{"formula": "monoclinic Li₂AcBSe₃S", "sg": "Cm, #8", "xc": "HSE06", "remark": "doubtful: it includes the strain energy of another functional's geometry", "ΔE_mix vs. I4̄2m Li₂AcBS₄ and I4̄2m Li₂AcBSe₄ [meV atom⁻¹]": 3.743}